O dangling bond (backed by one Si) with added H near the interface of amorphous SiO2 on monolayer MoS2, z = 0.7 Å into amorphous SiO2, with z = 0 at interface 2
functional: HISS
remark: one site in one model; shallow levels aren't counted; a lower structure may be missing
thermodynamically stable charge state over the entire 1L-MoS2 band gap: 0.00 e